Compound, Symmetry, Case, Functional, Result
Mg5InSi (magnesium indium silicide), P4/mmm, -, "phonons alone in r²SCAN, at 300 K", mean free path of electrons at 300 K in r2SCAN 11.7 nm
Th2CO, R-3m, -, r2SCAN, density 11.49 g/cm³; energy above competing phases 19 meV/atom; cohesive energy 7.36 eV/atom; states at Fermi level 0.51 per eV per atom
BaCaCu2P2, P-3m1, -, r2SCAN, formation energy -0.9 eV per atom
Ga2Al4O9 (gallium aluminum oxide), P-3c1, "temperature: 300, bands: hse06, carriers: holes, doping: 19", strained cells' stresses (r²SCAN), "longitudinal modulus, as AMSET was given it 438 GPa"